{"compound": "pristine (100) surface of TiN", "system": "reaction [CH3S]* + MoCl5 → Cl* + [CH3S]MoCl4 at a full inhibitor layer of methanethiol (bound by MeSH → CH3S* + ½ H2; 6.2 per nm²), A = 1.78 nm² per cell", "method": "rev-vdW-DF2//r2SCAN+rVV10", "remark": "not checked against measurements; other bonds change too", "net reaction energy with reactants and products at infinite separation [eV]": -0.31}
{"compound": "the reaction CH3CH2CH2* → CH3CH2CH* + H* on Si-terminated NiSi2(111)", "method": "harmonic transition-state theory on RPBE//rev-vdW-DF2", "log10 k_fwd (s⁻¹) at 200 °C": -7.4, "log10 k_fwd (s⁻¹) at 300 °C": -4.0, "log10 k_fwd (s⁻¹) at 400 °C": -1.5, "base-10 logarithm of the per-site reverse rate constant in s⁻¹ at 300 °C and unit coverages": 6.2}
{"compound": "amorphous SiO₂ with 4.1 OH/nm²", "system": "band of the wag of SiH2 bonded to I and O (one mode per cell) at the reacting site after the step O-H* + SiH2I2 → O-SiH2I* + HI, in-plane cell area of 1.5 nm²", "method": "rev-vdW-DF2", "remark": "such values missed their lab check in r2SCAN+rVV10; one small patch, and a learned potential made the glass; the product may have lower forms", "ω_harm [cm-1]": 829}
{"compound": "amorphous mixed oxide of indium, gallium and zinc in the atomic proportions 1:3:2", "system": "Ga atom (bonded to 5 O at 1.84 to 2.16 Å), pristine, quenched model 4", "method": "DFT (r2SCAN)", "remark": "such values missed their lab check; a learned potential made the glass", "gallium-71 quadrupolar coupling C_Q [MHz]": 22.4, "quadrupolar asymmetry parameter ηQ": 0.46}